DFT results

tetragonal AgCuBi [I4/mmm], [100] axis strained by +2.4%, remaining dimensions unchanged; LDA; electronic DOS in a window of about ±0.2 eV centered on the Fermi energy: 0.442 states/eV per atom; strain energy: 4.139 meV atom⁻¹; tension-positive uniaxial stress: 2.830 GPa
Ga2PtNiN [P4/mmm], at 10 GPa; LDA; electronic DOS in a window of about ±0.2 eV centered on the Fermi energy: 0.370 states/eV per atom
cubic Mn3Si [Pm-3m]; GGA-PBEsol; electronic DOS in a window of about ±0.2 eV centered on the Fermi energy: 1.014 states/eV per atom; average electron speed at the Fermi level: 1.990 10⁵ m/s; spin polarization near the Fermi level: 64.01 %; Hill-averaged shear modulus G_H: 75.82 GPa; Young's modulus (Voigt–Reuss–Hill average): 205.4 GPa; elastic stiffness coefficient c11: 265.7 GPa
body-centered cubic Nb, ε_[001] = -1%, uniaxial; r²SCAN; electronic DOS in a window of about ±0.2 eV centered on the Fermi energy: 1.475 states/eV per atom; average electron speed at the Fermi level: 5.755 10⁵ m/s; strain energy: 0.568 meV atom⁻¹; tension-positive uniaxial stress: -1.418 GPa
orthorhombic Hf5ZrGa2O2 [Amm2]; LDA; electronic DOS in a window of about ±0.2 eV centered on the Fermi energy: 0.531 states/eV per atom
epsilon1-Cu3Ge, ε_[010] = +0.8%, uniaxial; GGA-PBEsol; electronic DOS in a window of about ±0.2 eV centered on the Fermi energy: 0.273 states/eV per atom; strain energy: 0.129 meV atom⁻¹; tension-positive uniaxial stress: 0.783 GPa
monoclinic BaCu2InSe3S [Cm]; HSE06; electronic DOS in a window of about ±0.2 eV centered on the Fermi energy: 0.306 states/eV per atom
trigonal HfMo2Si2C5 [P3m1]; r²SCAN; electronic DOS in a window of about ±0.2 eV centered on the Fermi energy: 0.177 states/eV per atom